DFT results

a-HfO₂ on monolayer WSe₂, W atom (bonded to 5 Se at 2.49 to 2.54 Å and 1 W at 3.09 Å; 2.5 Å from the defect's centre; 3.1 Å into the monolayer WSe2 from the other interface) at a Se vacancy (charge -1; spin moment 1 μB; 1.6 Å into the monolayer WSe2 from the interface) in a stack | HSE06 on HSE06+D3(BJ) geometries (remark: one small model of the interface) | IAO partial charge on W in the ground state: 0.25 e